Calculated properties

We ran MS2 on Sn3CuAg2 (R-3c) and found that its density of states within about 0.4 eV of the Fermi energy is 0.368 states/eV per atom.
We ran PBEsol+SOC on Fe3U2Si (P63/mmc) and found that its density of states within about 0.4 eV of the Fermi energy is 1.569 states/eV per atom.
When Ti2ZrHfS4Se4 (C2/m) is calculated with LDA, the density of states within about 0.4 eV of the Fermi energy is 0.348 states/eV per atom.
When HgSn4PbSe6 (P2/m) is calculated with r2SCAN, the density of states within about 0.4 eV of the Fermi energy is 0.225 states/eV per atom.
We ran PBEsol on RuNaO3 (R-3c) (remark: not the ground state) and found that its density of states within about 0.4 eV of the Fermi energy is 0.701 states/eV per atom and its spin polarization near E_F is 9.58 %.
When Si8Ge3C3Sn2 (Pm) is calculated with PBEsol, the density of states within about 0.4 eV of the Fermi energy is 0.146 states/eV per atom.
When W18O49 (P2/m) (+0.75% biaxial strain in the (001) plane) is calculated with MS-PBEl, the density of states within about 0.4 eV of the Fermi energy is 0.187 states/eV per atom.
When PdHf (Pmma) (same cell size and shape as TiPd) is calculated with PBEsol, the density of states within about 0.4 eV of the Fermi energy is 0.716 states/eV per atom.
When Ga3FeMn2 (P4/mmm) is calculated with TPSS (remark: doubtful), the density of states within about 0.4 eV of the Fermi energy is 0.540 states/eV per atom, the spin polarization near E_F is 0.97 % and the largest atomic spin magnetic moment is 2.618 μB.
We ran vdW-DF-cx on HfTi4S10 (P-3m1) (-1.5% biaxial strain in the (0001) plane) and found that its density of states within about 0.4 eV of the Fermi energy is 0.206 states/eV per atom.
We ran HSEsol on VFe5S8 (Pm) (at 20 GPa) and found that its density of states within about 0.4 eV of the Fermi energy is 0.213 states/eV per atom.
When RuUB4 (Cmmm) is calculated with MS-B86bl, the density of states within about 0.4 eV of the Fermi energy is 0.902 states/eV per atom.
We ran PBEsol on CoIrCaSi2 (F222) (F222 ordering) and found that its density of states within about 0.4 eV of the Fermi energy is 0.418 states/eV per atom and its energy relative to the I-4m2 ordering is -1.227 meV/atom.
We ran AM05 on lead(IV) oxide (PbO2) (Pnma) (biaxially strained by -1.5% in the (010) plane) (remark: doubtful: the average over energy may be far from the value at the Fermi level itself, and can even change the other way) and found that its density of states within about 0.4 eV of the Fermi energy is 0.528 states/eV per atom.
When D024 Pt3Ti (biaxially strained by +1.5% in the (10-10) plane) is calculated with r2SCAN, the density of states within about 0.4 eV of the Fermi energy is 0.516 states/eV per atom, the strain energy per atom is 9.185 meV/atom and the average in-plane stress (tensile positive) is 6.358 GPa.
We ran PBEsol on Mn12Ge5 (R32) (remark: doubtful) and found that its density of states within about 0.4 eV of the Fermi energy is 0.998 states/eV per atom, its spin polarization near E_F is 2.30 % and its largest atomic spin magnetic moment is 1.905 μB.